Simulation summary

Within DFT (r2SCAN), BaGaH5 (P2_1) is found to have a calculated smallest direct gap of 3.92 eV. Within hybrid DFT (HSE06), Y 3d5/2 core-level photoemission in zircon-type YVO4 is found to have an EB referred to the valence-band maximum (VBM) of 153.27 eV. Within DFT (r2SCAN), BaGaSnH (P3m1) is found to have a longitudinal e_max of 0.46 C/m2, a longitudinal piezoelectric d constant maximised over direction of 11.1 pC/N, a maximum piezoelectric strain constant in shear of 11.1 pC/N, a hydrostatic charge coefficient dh (absolute value) of 3.5 pC/N, a maximum g33 over all directions of 74.6 mV m/N and a maximum piezoelectric coupling k² for the thickness mode of 2.6 %. Within DFT (r2SCAN), RbAsO2 (Pbcm) is found to have an E_hull of 0.0 meV/atom, a cohesive energy of the solid of 3.97 eV atom⁻¹ and a density of 4.01 g/cm³.